Simulation summary

Formula, Symmetry, System, Method, Result
PbSn2HgTe4, P2/m, -, PBEsol, Debye temperature derived from elastic moduli 145.4 K
ScTi5, P-62m, on the lattice of ScHf5, LAK, computed Eg 0.00 eV